Simulation summary

Calculations on the reaction Ru(C2H5)Cp(CO)2* → Ru(C2H5)Cp(CO)* + CO* on Ru(10-15) precovered with 4.1 C2H5 per nm² (lateral cell area: 1.69 nm²) with r2SCAN+rVV10//rev-vdW-DF2 (remark: the same calculation in rev-vdW-DF2 missed its lab check on clean surfaces' barriers; it binds differently on the clean surface) yield a transition-state energy relative to that on the clean surface, both referenced to the gas phase of 1.45 eV.